Calculated properties

1. GeSi2O6 (C2), -1.6% biaxial strain in the (001) plane: HSE06@PBE computed E_g 6.7 eV